Simulation summary

r2SCAN predicts that Cs4F12Pb3Sr [Im-3m, No. 229] has an electron density of states mass of 1.3 m_e, an effective density of conduction states at 300 K of 3.8e+19 per cm³, a distance to the next conduction band of 0.00 eV, a hole mass of 0.67 m_e, a hole density of states mass of 0.63 m_e and an effective density of valence states at 300 K of 1.3e+19 per cm³.
r2SCAN+U gives AgCeCl6Tl2 [P21/c, No. 14] an energy above hull of 34 meV/atom and a density of 4.86 g/cm³.